Within HSE06, MgSb2O6 (Pbcn) is found to have a HSE06 Young's modulus of 201 GPa, a shear elastic modulus of 79.8 GPa and a B (HSE06) of 139 GPa.